First-principles data

Calculations on BaCuSbTe3 (space group P21/m) with SevenNet-0 (machine-learned potential) yield an isotropic shear modulus μ (Hill approximation) of 12.75 GPa, a VRH-averaged elastic modulus E of 33.49 GPa, a polycrystalline Poisson's ratio ν (Hill average) of 0.313, a longitudinal wave speed c$_L$ in a polycrystal of 2.849 km/s, a transverse sound velocity v$_t$ of the polycrystalline aggregate of 1.486 km/s and a Debye temperature (elastic) of 153.1 K.

Calculations on intermetallic MgZr$_3$Ti$_2$ (space group P4/mmm) with SevenNet-l3i5 (machine-learned potential) yield an isotropic shear modulus μ (Hill approximation) of 18.34 GPa, a VRH-averaged elastic modulus E of 51.48 GPa, a C11 of 113.8 GPa, a C12 of 75.33 GPa, a C13 of 80.01 GPa and a C33 of 103.9 GPa.

With EAM (force field), we obtain for intermetallic TiAl$_3$Cu (space group Cm) an isotropic shear modulus μ (Hill approximation) of 33.53 GPa, a VRH-averaged elastic modulus E of 87.88 GPa, a maximum zone-centre phonon frequency ω$_{max}$ of the modelled cell of 287.2 cm^-1, a polycrystalline Poisson's ratio ν (Hill average) of 0.310, a longitudinal wave speed c$_L$ in a polycrystal of 5.535 km/s and a transverse sound velocity v$_t$ of the polycrystalline aggregate of 2.903 km/s.

With PET-OMat-S (machine-learned potential), we obtain for SrFeO$_6$I (space group P312) (remark: not the ground state) an isotropic shear modulus μ (Hill approximation) of 42.43 GPa, a VRH-averaged elastic modulus E of 109.6 GPa, a C11 of 182.2 GPa, a C12 of 81.11 GPa, a C13 of 48.46 GPa and a C33 of 108.4 GPa.